DFT results

Formula  Symmetry  Functional  Result
Ba2Pd4Ge3As  P-4m2  r2SCAN  imaginary part of the interband dielectric function at 3 eV 6.6; imaginary part of the interband dielectric function at 5 eV 8.1
SrPd4Ga2  #136  r2SCAN  imaginary part of the interband dielectric function at 0.5 eV 46; imaginary part of the interband dielectric function at 0.75 eV 41; imaginary part of the interband dielectric function at 1 eV 31; imaginary part of the interband dielectric function at 1.25 eV 26; imaginary part of the interband dielectric function at 1.5 eV 24; imaginary part of the interband dielectric function at 2 eV 17
MnRhAu2  #123  r2SCAN  imaginary part of the interband dielectric function at 3 eV 15; imaginary part of the interband dielectric function at 5 eV 5.8
La3Ga8Al3  #71  r2SCAN  imaginary part of the interband dielectric function at 0.5 eV 107; imaginary part of the interband dielectric function at 0.75 eV 75; imaginary part of the interband dielectric function at 1 eV 60; imaginary part of the interband dielectric function at 1.25 eV 47; imaginary part of the interband dielectric function at 1.5 eV 39; imaginary part of the interband dielectric function at 2 eV 27
HfSn2  Fddd  r2SCAN  imaginary part of the interband dielectric function at 0.5 eV 33; imaginary part of the interband dielectric function at 0.75 eV 40; imaginary part of the interband dielectric function at 1 eV 27; imaginary part of the interband dielectric function at 1.25 eV 23; imaginary part of the interband dielectric function at 1.5 eV 28; imaginary part of the interband dielectric function at 2 eV 23
Tm5Ir3  #193  r2SCAN  imaginary part of the interband dielectric function at 3 eV 16; imaginary part of the interband dielectric function at 5 eV 6.9
Cu5Zn7  C2/m  r2SCAN  imaginary part of the interband dielectric function at 0.5 eV 113; imaginary part of the interband dielectric function at 0.75 eV 47; imaginary part of the interband dielectric function at 1 eV 23; imaginary part of the interband dielectric function at 1.25 eV 12; imaginary part of the interband dielectric function at 1.5 eV 7.7; imaginary part of the interband dielectric function at 2 eV 7.9
Y4CuAg3  #123  r2SCAN  imaginary part of the interband dielectric function at 0.5 eV 56; imaginary part of the interband dielectric function at 0.75 eV 52; imaginary part of the interband dielectric function at 1 eV 26; imaginary part of the interband dielectric function at 1.25 eV 11; imaginary part of the interband dielectric function at 1.5 eV 6.7; imaginary part of the interband dielectric function at 2 eV 5.9